{"compound": "amorphous InGaZnO4", "system": "In atom (neighbours O at 2.09, 2.15, 2.17, 2.17 and 2.20 Å; nearest metal Ga at 2.93 Å; 2.76 Å from the defect) at an O vacancy with one H 2.5 Å away (charge 0; as H on metal; the missing O was bonded to 2 In and 2 Zn; the metals nearest to the vacant site are In at 2.3 Å, Zn at 2.4 Å, Zn at 2.4 Å, In at 2.8 Å and Zn at 2.9 Å)", "method": "HSE06 on r²SCAN geometries", "remark": "not checked against measurements; a learned potential made the glass; it may ionize in a larger cell; this method's Ga and In couplings were 30 to 70% too small in two measured radicals; the isotropic part lacks core polarization; this form is never the stable one in HSE06", "isotropic ¹¹⁵In hyperfine coupling [MHz]": 212, "principal ¹¹⁵In hyperfine value (smallest in size) [MHz]": 209, "principal ¹¹⁵In hyperfine value (middle in size) [MHz]": 210, "principal ¹¹⁵In hyperfine value (largest in size) [MHz]": 218}
{"compound": "amorphous In-Ga mixed oxide with a molar In-to-Ga ratio of 1:2", "system": "In atom (neighbours O at 2.05, 2.10, 2.12, 2.19 and 2.28 Å; nearest metal Ga at 3.05 Å; 2.29 Å from the defect) at an O vacancy with one H 3.7 Å away (charge 0; as H on metal; the missing O was bonded to 3 Ga; the metals nearest to the vacant site are Ga at 1.7 Å, In at 2.2 Å, In at 2.3 Å, In at 3.0 Å and Ga at 3.4 Å)", "method": "DFT-r2SCAN", "remark": "not checked against measurements; a learned potential made the glass; this method's Ga and In couplings were 30 to 70% too small in two measured radicals; the isotropic part lacks core polarization; this form is never the stable one in HSE06", "isotropic ¹¹⁵In hyperfine coupling [MHz]": 186, "principal ¹¹⁵In hyperfine value (smallest in size) [MHz]": 176, "principal ¹¹⁵In hyperfine value (middle in size) [MHz]": 178, "principal ¹¹⁵In hyperfine value (largest in size) [MHz]": 204}
{"compound": "amorphous multicomponent oxide with In, Ga and Zn cations in a mole ratio of 3:1:1", "system": "In atom (neighbours O at 2.11, 2.12, 2.15 and 2.16 Å; nearest metal Zn at 3.27 Å; 2.12 Å from the defect) with the most spin in its sphere at an O vacancy holding one H (charge 0; as H on metal; the missing O was bonded to 3 In; nearest metals In at 2.0 Å, In at 2.1 Å, In at 2.1 Å, Ga at 3.5 Å and In at 3.8 Å)", "method": "LAK on r²SCAN geometries", "remark": "not checked against measurements; a learned potential made the glass; it may ionize in a larger cell; the isotropic part lacks core polarization; this form is never the stable one in HSE06", "isotropic ¹¹⁵In hyperfine coupling [MHz]": 4924, "principal ¹¹⁵In hyperfine value (smallest in size) [MHz]": 4841, "principal ¹¹⁵In hyperfine value (middle in size) [MHz]": 4852, "principal ¹¹⁵In hyperfine value (largest in size) [MHz]": 5078}